Calculated properties

β-Si3N4(0001) termination carrying 6.0 NH2 + 6.0 NH per nm², N atom (in C4H15HfN4; bonded to 2 C and Hf; one of 2 alike) of the adsorbed product of the step N-Hf(NMe2)3* + N2H4 → N-Hf(NMe2)2(NHNH2)* + HNMe2 (earlier: Hf(NMe2)4 binds at N-H and loses NMe2 as HNMe2), 0.67 nm⁻² coverage by HSE06 ΔSCF on r²SCAN+rVV10 geometries (remark: not checked against measurements; the product may have lower forms) => N 1s binding energy minus that of N bonded to 2 C and one Hf in Hf(NMe2)4 gas -1.77 eV
dried a-SiO2 with strained, exposed Si atoms and 1.4 free OH groups per nm², N atom (bonded to 2 H and C, and to Si of the surface) of intact adsorbed BuNH2, 0.69 nm⁻² coverage by PBEsol ΔSCF on r²SCAN+rVV10 geometries (remark: not checked against measurements; one small patch, and a learned potential made the glass; the surface is metastable, as it has a lower form) => core-level N 1s binding-energy shift (relative to N bonded to 2 H and C in gaseous BuNH2) 2.64 eV